Simulation summary

LDA (VWN) run on YNbCoAu in Amm2, #38, P = 3 GPa finished: DOS near E_F (about ±0.2 eV) = 0.534 states/eV per atom, Fermi velocity averaged over the Fermi surface = 3.408 10⁵ m/s
DFT-PBE run on NbNiAl₂ in I-4m2, #119 finished: DOS near E_F (about ±0.2 eV) = 0.870 states/eV per atom, Fermi velocity averaged over the Fermi surface = 2.973 10⁵ m/s